First-principles data

formula & case & functional & remark & result \\
\hline
single tungsten adatom at the B-type step edge, with its triangular microfacet, on aluminum (111) & - & RPBE & the adatom is metastable, as it's lower once it enters or rearranges the surface; the adatom is partly embedded, or the surface buckles under it & step attachment energy at the ascending step edge, relative to the terrace (negative if bound to the step) -1.786 eV \\
amorphous mixed oxide of indium, gallium and zinc in the atomic proportions 3:1:1 & O atom (bonded to 3 In and 1 Ga at 1.86 to 2.35 Å), non-defective cell, melt-quench realization 7 & r2SCAN with semicore states & such values missed their lab check; a learned potential made the glass & nuclear quadrupole coupling constant C_Q of ¹⁷O -2.58 MHz \\
reaction of Ga(C$_2$H$_5$)$_3$ with CH$_3$CH$_2$OH to form Ga(CH$_3$CH$_2$O)(C$_2$H$_5$)$_2$ and C$_2$H$_6$ in the gas phase & - & PW6B95-D3(BJ)//ωB97X-D3(BJ) & the same calculation in ωB97M-V missed its lab check on activation energies & ΔH‡(298 K) relative to separated reactants on the singlet surface 27.9 kJ/mol \\
reaction H$_2$O + HfF$_3$(NH$_2$) → NH$_3$ + HfF$_3$(OH) in aqueous solution & 1 M undissociated species in pure water, implicit solvent only & ωB97M-V/C-PCM//B3LYP-D4 & checked against only a few measurements & Gibbs free energy change for the reaction at 25 °C -69.7 kJ/mol \\
Ga$_2$O$_3$ in the amorphous state & Ga atom (bonded to 4 O; 3.63 Å from the defect) at interstitial H (charge +1; as a hydroxyl; nearest metals Ga at 2.3 Å, Ga at 2.4 Å, Ga at 2.4 Å, Ga at 2.5 Å and Ga at 2.9 Å) & HSE06 on r2SCAN geometries & such values missed their lab check; a learned potential made the glass & nuclear quadrupole coupling constant C_Q of ⁷¹Ga 21.3 MHz \\
an O vacancy with added N near the interface of amorphous HfO2 on amorphous InGa3Zn2O8 & 1.0 Å into the amorphous HfO2 from interface 1 & DFT-HSE06 & one site in one model; shallow levels aren't counted; the defect moves or rebonds away from this site; includes a wider rearrangement of the stack; a more oxidized form may be more stable & stable charge state at the a-InGa$_3$Zn$_2$O$_8$ VBM 5 e \\
bare (110)-oriented tantalum surface & As atom (bonded to 4 Ta of the surface) of reacted AsH3 (split into As (on Ta) and 3 × H (on Ta)), adsorbate coverage of 0.81 per nm² & RPBE ΔSCF on r2SCAN+rVV10 geometries & its lab check passed, but had no case like this; its calibration, in a metal, may not carry over; other products may be lower & As 3d5/2 BE (vs. E$_F$, one-point calibration to experiment) 39.84 eV \\
bare TiN(100) & Si atom (in SiH3; bonded to 3 H, and to N of the surface) of the adsorbed product of the step SiH3(NSi2H6) → SiH3* + NSi2H6*, coverage 0.86 per nm² & r2SCAN on r2SCAN+rVV10 geometries & the program warned about the relaxation's electronic state; the product may have lower forms & atoms-in-molecules (AIM) charge on Si in the ground state 2.71 e; final-state partial charge on Si from Bader analysis, including the charge of the core hole 1.88 e; adsorbate Bader electron gain in the core-hole state (overstates charge transfer) 0.81 \\